Calculations on Al2Ca2BaGe2 (Immm) with DFT-r2SCAN yield a closest Al–Ge contact distance of 2.55 angstrom, a closest Ca–Ge contact distance of 3.07 angstrom and a closest Ba–Al contact distance of 3.48 angstrom.
Calculations on Ga8Cu3Pt2 (Cmmm) with DFT-r2SCAN yield a closest Pt–Ga contact distance of 2.48 angstrom and a closest Cu–Ga contact distance of 2.54 angstrom.
With DFT-r2SCAN, we obtain for Al6Y2Ca (P6/mmm) a NN Al–Al separation of 2.60 angstrom, a closest Y–Al contact distance of 3.18 angstrom and a closest Ca–Al contact distance of 3.19 angstrom.
With r2SCAN+rVV10, we obtain for CeNdH2Br4 (P-6m2) a closest Ce–H contact distance of 2.31 angstrom, a closest Nd–H contact distance of 2.31 angstrom, a closest Nd–Br contact distance of 3.02 angstrom and a closest Ce–Br contact distance of 3.03 angstrom.
Calculations on TaLiSeS (P63mc) with DFT-r2SCAN yield a closest Ta–S contact distance of 2.51 angstrom, a closest Li–S contact distance of 2.54 angstrom and a closest Ta–Se contact distance of 2.60 angstrom.
With DFT-r2SCAN, we obtain for CuPtPdSc (I-4m2) a closest Pd–Cu contact distance of 2.74 angstrom, a closest Sc–Pd contact distance of 2.74 angstrom and a closest Sc–Pt contact distance of 2.74 angstrom.
With r2SCAN+U+rVV10, we obtain for CrK2Br4 (P4/mmm) a closest Cr–Br contact distance of 2.51 angstrom and a closest K–Br contact distance of 3.37 angstrom.
Calculations on V2YBa2F11 (P32) with r2SCAN+U yield a closest V–F contact distance of 2.03 angstrom, a closest Y–F contact distance of 2.12 angstrom and a closest Ba–F contact distance of 2.59 angstrom.
With DFT-r2SCAN, we obtain for W5V4Ta2 (P-1) a closest V–W contact distance of 2.60 angstrom, a closest Ta–V contact distance of 2.66 angstrom and a NN W–W separation of 2.68 angstrom.
With DFT-r2SCAN, we obtain for Y3PS2 (Immm) a closest Y–P contact distance of 2.75 angstrom and a closest Y–S contact distance of 2.79 angstrom.
With DFT-r2SCAN, we obtain for AcPr2K3O6 (C2/m) a closest Pr–O contact distance of 2.45 angstrom, a closest Ac–O contact distance of 2.53 angstrom and a closest K–O contact distance of 2.81 angstrom.
With DFT-r2SCAN, we obtain for Zn17Ce2 (R-3m) a NN Zn–Zn separation of 2.56 angstrom and a closest Ce–Zn contact distance of 3.12 angstrom.
With DFT-r2SCAN, we obtain for Ir4MgTh (F-43m) a NN Ir–Ir separation of 2.64 angstrom, a closest Mg–Ir contact distance of 3.12 angstrom and a closest Th–Ir contact distance of 3.12 angstrom.
With DFT-r2SCAN, we obtain for Ca3Pd6PtB2 (R-3m) a closest Pd–B contact distance of 2.14 angstrom, a closest Pd–Pt contact distance of 2.81 angstrom, a closest Ca–Pd contact distance of 3.11 angstrom and a closest Ca–Pt contact distance of 3.21 angstrom.
With DFT-r2SCAN, we obtain for Zn2NiFe (P4/mmm) a closest Ni–Zn contact distance of 2.49 angstrom and a NN Fe–Fe separation of 2.61 angstrom.
Calculations on IrSnSe (P21/c) with DFT-r2SCAN yield a closest Ir–Se contact distance of 2.46 angstrom and a closest Sn–Ir contact distance of 2.65 angstrom.